When CdInPSe (R3m) (-1.5% uniaxial strain along [0001]) is calculated with PBEsol, the calculated direct band gap is 0.441 eV.

We ran HSE06 on RbIrSe2 (R-3m) (on the lattice of KIrSe2) and found that its calculated band gap E_g is 1.98 eV.